Calculated properties

r2SCAN+U predicts that V6CdCu9K2O26 (space group Pm, No. 6) has a formation energy of -1.7 eV per atom.
r2SCAN+rVV10 gives NaAgPdSe2 (space group C2/m) a formation energy of -0.5 eV per atom.
DFT (r2SCAN) gives ZnPd3Hf2 (space group P-3m1, No. 164) a formation energy of -0.7 eV per atom.
HSEsol gives CuAg2PTe4 (space group Pmn2_1, No. 31) a formation energy of 0.0 eV per atom.